Simulation summary

Formula & Space group & Case & Theory & Specific capacity Q for Zn at potentials ≥ 0.05 V [mAh/g] \\
\hline
monoclinic Hf$_3$InS$_6$ & C2/m, #12 & metal: Zn, role: anode & r2SCAN+rVV10 & 0 \\